Computed values

Compound, System, Method, Remark, Stable charge from the valence band maximum to the conduction band minimum of In0.5Ga0.5As [e]
Ga dangling bond (backed by two As and one O) with Zn in place of the Ga near the interface of Al2O3 on cation-terminated In0.5Ga0.5As(001), "0.4 Å into the In0.5Ga0.5As from interface 1, the upper cation-terminated (001) face of In0.5Ga0.5As against Al2O3", HSE, one site in one model; shallow levels aren't counted, 0.00